Task: estimate the PET-OMAD-S (machine-learned potential) result for Ti5VC3 [P31m] (remark: doubtful: the cell is unstable against strain in DFT).
Answer: C44 35.46 GPa, ν_H 0.300, v_L (polycrystal) 6.946 km s⁻¹, transverse sound velocity v_t of the polycrystalline aggregate 3.713 km s⁻¹ and θ_D from elastic constants 532.1 K